Computed values

a Si dangling bond (backed by three Si) near the interface of SiO2 on Si(001) (0.7 Å into the Si from interface 2, total charge +1, reaction: Si-H + H on an anion → bare Si + H2) was studied in HISS (remark: one path at one site in one model; an end point may not be fully relaxed; the same calculation in HSE06 missed its lab check), where its energy of the transition state relative to the neutral dangling bond alone, H2 in the gas and a hole at the valence edge of Si equals 0.32 eV and its energy of the final state relative to the neutral dangling bond alone, H2 in the gas and a hole at the valence edge of Si equals -0.02 eV.

H2(ads) → 2 H(ads) on Cp-covered Ru(10-15) (2.4 Cp nm⁻²) (1.69 nm² cell) was studied in rev-vdW-DF2 (remark: this method missed its lab check on clean surfaces' barriers; the search may have missed a lower arrangement of the layer; the clean surface's cell may differ in width), where its energy of the transition state less that on the clean surface, both relative to the gas equals -0.03 eV.

Ca/Zr co-doped zinc-blende GaN (16.7% Ca and 16.7% Zr, as fractions of cation sites) (stress-free, one quasi-random Ga32Ca8Zr8N48 cell) was studied in HSE06 on r²SCAN+rVV10 geometries (remark: not checked against measurements), where its highest filled level relative to the wurtzite phase's (aligned at the anions) equals -0.24 eV and its lowest empty level relative to the wurtzite phase's (aligned at the anions) equals -0.06 eV.

The reaction O-H* + SiH3Cl → O-SiH2Cl* + H2 on methylated amorphous SiO2 as a model for SiOCH, with 2.8 Si–CH3 nm⁻² and 1.4 OH nm⁻² (1.45 nm² cell, gas at 10 Pa) was studied in transition-state theory on optB88-vdW//r²SCAN+rVV10 (remark: r2SCAN+rVV10 missed its lab check on sticking probabilities; one patch of a glass that a learned potential made; the slab may have a lower form; with estimated vibrations), where its log10 of the net rate per site in s⁻¹, ignoring competing reactions (150 °C) equals -11.6, its log10 of the net rate per site in s⁻¹, ignoring competing reactions (250 °C) equals -9.3, its log10 of the net rate per site in s⁻¹, ignoring competing reactions (350 °C) equals -7.7 and its log10 of the net rate per site in s⁻¹, ignoring competing reactions (450 °C) equals -6.6.

Within r2SCAN meta-GGA, the nitrogen–hydrogen complex (N(B)–H(i)) in h-BN in P63/mmc (at the measured lattice, charge +1, C3v symmetry, local vibrational mode: the only one, mainly a stretch of N-H) is found to have a harmonic wavenumber of 2906 cm-1, a harmonic wavenumber (D in place of the defect's H) of 2147 cm-1 and a harmonic wavenumber (¹⁵N in place of ¹⁴N at the defect's N) of 2898 cm-1.

Within LC-ωPBE-D3(BJ)/SMD//B3LYP-D4 with no outer waters, the aqueous equilibrium [TiO(H2O)5]²⁺ + C5H8O2 ⇌ [Ti(C5H7O2)(OH)(H2O)3]²⁺ + 2 H2O (ligand, in any protonation state: acetylacetonate) (remark: not checked against measurements, and ωB97M-V/SMD's mean absolute error on binding constants is 8.1 log units) is found to have a log10 of the equilibrium constant at 25 °C of 0.2.

The reaction Hf-O + H2O → Hf-OH + H-O of one molecule with one Hf-O bond in amorphous HfO2 (at one 2.48 Å bond picked as typical, with the attacked Hf bonded to 7 O, and the leaving O to 3 Hf at angles of 96° and 138° to the bond) was studied in r²SCAN on r²SCAN+rVV10 geometries (remark: the same calculation in r2SCAN+rVV10 missed its lab check on reaction energies; a learned potential made the glass; other bonds change too; the search is unsure in glasses with a metal; includes a lasting rearrangement of the glass; the search may have missed a lower form), where its reaction energy (from the free gas and the empty glass, negative if favourable) equals -0.05 eV.

the surface reaction CH3* + O* ⟶ CH2* + OH* on the Pt(111) slab was studied in optB88-vdW//rev-vdW-DF2 (remark: not checked against measurements), where its reaction energy (each species adsorbed separately) equals 0.19 eV.

Within DFT (PBEsol), the Mn impurity on the (111) surface of Cu in Fm-3m (unreconstructed, with the A step (close-packed, with a square microfacet), on the vicinal (557) surface with terraces 12.4 Å wide, one Mn per 7.6 Å of step, with Mn in place of a top-layer Cu atom at the step's foot) is found to have a height above the unrelaxed step edge of -1.93 Å, an offset from the unrelaxed step edge towards the lower terrace of 1.52 Å and a shortest Mn-Cu distance of 2.53 Å.

The reaction La(OCH3)3* → La vacancy + La(OCH3)3(g) at a top La atom (originally bonded to 9 F) on LaF3(0001) slab (1.33 nm² cell) was studied in HSE06-D3(BJ)//r²SCAN+rVV10 (remark: not checked against measurements), where its desorption energy of the etch product equals 6.21 eV.

Within rev-vdW-DF2, Rh(CH3C(O)CHC(CH2)O)(CO)2 on Rh(111) (remark: this method missed its lab check) is found to have a formation energy (against Rh(s), CH4(g), H2O(g) and H2(g)) of 6.54 eV.

the dissociative (e,2e) reaction of gas-phase CH3CHF2 leading to neutral CHF2CH2 and the H⁺ ion (parent molecule: 1,1-difluoroethane) was studied in CCSD(T)//ωB97X-D3(BJ), where its thermochemical threshold energy at 0 K equals 18.05 eV.